Computed values

Calculations on AlGa3Sb4 (P-43m) (-2.4% uniaxial strain along [111]) with DFT-PBE yield a lattice constant a of 6.192 Å, a density of 5.062 g/cm³, a mean distance to the nearest neighbour of 2.660 Å, a shortest distance from Sb to its first shell of neighbours of 2.659 Å, a longest distance from Sb to its first shell of neighbours of 2.690 Å and a mean transverse strain of 0.532 %.